Calculated properties

1. amorphous La2Si2O7, reaction La-O + HCl → La-Cl + H-O of one molecule with one La-O bond, at one 2.43 Å bond picked for a low transition state, with the attacked La bonded to 9 O, and the leaving O to 1 Si and 2 La at angles of 103° and 110° to the bond, in the product: r²SCAN+rVV10 (remark: a learned potential made the glass; other bonds change too; the molecule falls apart with no barrier; the attacked bond doesn't fully break) atoms-in-molecules (AIM) charge on the La undergoing attack 2.22 e, q_Bader(leaving O) -1.48 e, Bader effective charge of the Cl atom originating from the molecule -0.75 e, Bader charge q(H) of the transferred atom 0.65 e